DFT results

According to rev-vdW-DF2, a neutral Se-site vacancy (site 1 of 4) in Mo1 Nb1 S2 Se2 [P3m1, no. 156] (36-atom supercell, elemental reference states) has a defect formation energy of 3.0 eV.
According to PBEsol, a (010)-oriented Ge2 S1 Te1 surface [Cm, no. 8] (t_film = 9.9 Å) has a computed electronic band gap of 0.5 eV.
According to LDA, a (101)-oriented Br1 Cl1 Ti1 surface [P4/nmm, no. 129] (t_film = 10.8 Å) has a surface energy per unit area of 0.2 J m-2.
At the MACE-MPA-0 (machine-learned potential) level, Br2 Cl1 H2 K1 O1 [Pc, no. 7] shows a cell volume per atom of 27 Å³ per atom.
At the r2SCAN level, a vanadium-for-Ti substitution in Hf3 N6 Ti2 Zr1 [P-1, no. 2] (sublattice concentration 1/4) shows a DOS near E_F (about ±0.4 eV) of 0.338 states/eV per atom, a spin polarisation in the vicinity of the Fermi level of -6.41 % and a largest atomic spin magnetic moment of 1.711 Bohr magnetons.
According to PBE, CdI2-type TiTe2 has a DOS near E_F (about ±0.2 eV) of 0.464 states/eV per atom and an avg. Fermi velocity v_F of 4.656 10⁵ m/s.
At the MACE-MPA-0 (machine-learned potential) level, the (001) surface of MoCr2Ge6 [C222] (13.4 Å film) shows a surface energy per unit area of 0.8 J m-2.
At the LDA level, the (11-20) surface of CaCN2 [R-3m] (7.4 Å film) shows a conduction band minimum below the vacuum level of 1.5 eV.
At the revPBE level, a (11-20)-oriented Cd1 P2 Si1 surface [R3m, no. 160] (t_film = 5.9 Å) shows a DOS near E_F (about ±0.2 eV) of 0.474 states/eV per atom.
According to PBE+D3(BJ), a neutral In-site vacancy (site 5 of 6) in As3 In6 P1 Sb2 [P3m1, no. 156] (36-atom supercell, elemental reference states) (remark: doubtful: it includes the strain energy of another functional's geometry) has a defect formation energy of 3.0 eV.
At the PET-OMat-S+D3(BJ) (machine-learned potential) level, Hg2 S2 Se1 Zn1 [P3m1, no. 156] shows a lowest q = 0 optical phonon frequency ν_opt (minus sign if imaginary) of 22.97 cm^-1.
At the PBEsol level, the (001) surface of NiH [Fm-3m] (7.4 Å film) shows a surface energy per unit area of 1.5 J m-2.